First-principles data

We ran r2SCAN+rVV10//rev-vdW-DF2 on the reaction HCOOH* → HCOO* + H* on Ru(0001) precovered with 1.9 (Cp) per nm² (1.59 nm² cell) (remark: the same calculation in rev-vdW-DF2 missed its lab check on clean surfaces' barriers; the clean surface's cell may differ in width) and found that its ETS(covered) − ETS(clean), both relative to the gas phase is -0.09 eV.
When Ir(CH₂CHCH₂)₃* → Ir(CH₂CHCH₂)₂* + CH₂CHCH₂* on Ir(111) precovered with 5.0 O atoms/nm² (1.61 nm² cell) is calculated with RPBE//rev-vdW-DF2 (remark: DFT didn't follow the whole path; the clean surface's value is doubtful; it binds differently on the clean surface), the ETS(covered) − ETS(clean), both relative to the gas phase is -0.48 eV.